formula, symmetry, case, method, remark, result
B2 LaZn, -, "(111) face, half a layer of Zn termination above La", r²SCAN, -, vacuum work function 2.89 eV
ZnGaON, Pca2_1, "(110) face, ZnO termination above ZnO and, on the other side, GaN termination above ZnO", r²SCAN, -, average surface energy 1.53 J/m2; average isotropic surface stress (positive = tensile) -1.0 N/m
Ag2TiF6, P4_2/mnm, "O-on-F substitution, site 8j at 0.32 0.32 0.37", HSE, further charges may be stable, acceptor ionization energy (0/−1) 1.43 eV; (0/−1) charge transition level below the CBM 2.79 eV
C2H3CuN4, P2_1/c, -, r2SCAN+rVV10, -, bulk interlayer spacing 3.40 Å; minimum interatomic separation between neighbouring layers 2.35 Å